| Compound | Space group | Case | Method | Remark | Result |
|---|---|---|---|---|---|
| AuLaO2 | R-3m, #166 | P = 10 GPa | GW (G0W0 from PBE) | - | calculated band gap 3.21 eV |
| colquiriite-type CrCaLiF6 | - | FM spin arrangement | DFT (r2SCAN) | doubtful: it includes the strain energy of another functional's geometry | formation energy per atom -3.52 eV per atom |